Simulation summary

amorphous SiO2 with 4.1 OH per nm², reaction [C4H12NSi]* + Ru(C6H6)(chd) → [C4H12NSi]Ru(C6H6)* + chd (Ru(C6H6)(chd) = (benzene)(1,3-cyclohexadiene)ruthenium) at a full inhibitor layer of bis(dimethylamino)dimethylsilane (bound by SiMe2(NMe2)2 + H* → SiC4H12N* + C2H7N; 2.1 per nm²), less one molecule per cell,, 1.45 nm² cell, gas at 10 Pa by transition-state theory on optB88-vdW//r2SCAN+rVV10 (remark: not checked against measurements; a spectator ligand has slipped on or left its metal; an unconfirmed saddle; one patch of a glass that a learned potential made; the reference layer relaxed to a lower form; the slab has a lower form; with estimated vibrations) → log10 of the rate constant of the reaction from the adsorbed state in s⁻¹ (250 °C) -12.5